Formula  Symmetry  Case  Functional  Remark  Result  observed
HfGe2SiO8  P2/m  -  SevenNet-l3i5 (machine-learned potential)  -  heat of formation -2.27 eV per atom  -
Li6PBi  P-6m2  -0.75% biaxial strain in the (0001) plane  GW (G₀W₀@PBE)  -  calculated bandgap energy 0.78 eV  -
Hf3SnS8  P-3m1  +2% biaxial strain in the (0001) plane  PBE+D3(BJ)  -  lattice strain Δd/d0 of the (0001) planes -0.980 %  -
GaAl5As6  Cm  -  DFT (r2SCAN)  -  calculated minimum direct band gap 1.939 eV  -
Hf2CSi  Pmmn  -  DFT-PBE  -  atomic volume 15.8 Å3/atom  -
Sr2HfSnO6  C2/m  at 4.5 GPa  DFT-PBE  -  atomic volume 13.4 Å3/atom  -
cubic sodium tungsten bronze (NaWO3)  -  -  DFT-PBE  doubtful  mean density of states in a window of roughly ±0.2 eV centred on EF 0.195 states/eV per atom  -
Sr2BiNbO6  Pmm2  -  DFT-PBEsol  -  calculated bandgap energy 1.37 eV  -
Zn2SeTe  P3m1  -  PBEsol0  -  calculated bandgap energy 2.12 eV  ZnSe0.5Te0.5 (alloy, F-43m): band gap 2.12 eV
FeIn2S4  Fd-3m  +1.2% uniaxial strain along [001]  PET-OMat-S (machine-learned potential)  -  atomic volume 21.8 Å3/atom  -
Bi2S3  -  2D slab  DFT (r2SCAN)  -  electron affinity (EA) 5.25 eV  -
RbZrFeAs2  I-4m2  spins ferromagnetic  DFT (LDA)  doubtful: it includes the strain energy of another functional's geometry  heat of formation -0.48 eV per atom  -
FeNiO2  P4/mmm  -2.25% biaxial strain in the (001) plane  DFT-PBEsol  -  net magnetic moment μ 1.39 Bohr magnetons per atom  -
312 MAX phase Ti3C2Ge  -  at 4.5 GPa  DFT (r2SCAN)  -  mean density of states in a window of roughly ±0.4 eV centred on EF 0.296 states/eV per atom  -
NbMo2Si6  C222  -  DFT-PBE  -  mean density of states in a window of roughly ±0.2 eV centred on EF 0.295 states/eV per atom  -
ZnSiO3  Imm2  started as Imm2  r2SCAN+rVV10  -  me* 0.36 m0  -